{"formula": "SrMg2PAs", "sg": "P3m1", "xc": "GGA-PBEsol", "remark": "without LO-TO splitting", "top zone-centre optical mode [1/cm]": 293}